At the DFT (r2SCAN) level, SrAlSi (#187) shows a colour parameter L* of 67, an a* of -7, a CIE b* of -3 and a colour coordinate C* (CIELAB) of 7. At the r2SCAN+rVV10 level, W$_2$MoTe$_4$S$_2$ (#156) shows a colour parameter L* of 70, an a* of 2, a CIE b* of 0.00 and a colour coordinate C* (CIELAB) of 2. According to DFT (r2SCAN), CaPt$_2$ (#194) has a colour parameter L* of 78, an a* of 3, a CIE b* of 4 and a colour coordinate C* (CIELAB) of 5. At the DFT (r2SCAN) level, La$_2$YZrP$_4$ (#10) shows a colour parameter L* of 68, an a* of -1, a CIE b* of 0.00 and a colour coordinate C* (CIELAB) of 1. At the DFT (r2SCAN) level, GeNbS2 (P63/mmc) shows a colour parameter L* of 71, an a* of 3, a CIE b* of 1 and a colour coordinate C* (CIELAB) of 3. At the DFT (r2SCAN) level, AgGa$_4$ (#74) shows a colour parameter L* of 93, an a* of 0.00, a CIE b* of 0.00 and a colour coordinate C* (CIELAB) of 0.00. At the DFT (r2SCAN) level, MoPd$_6$Cu (#123) shows a colour parameter L* of 88, an a* of -1, a CIE b* of 3 and a colour coordinate C* (CIELAB) of 3. At the DFT (r2SCAN) level, Y4Pd5Pt (C2/m) shows a colour parameter L* of 74, an a* of 3, a CIE b* of 1 and a colour coordinate C* (CIELAB) of 4.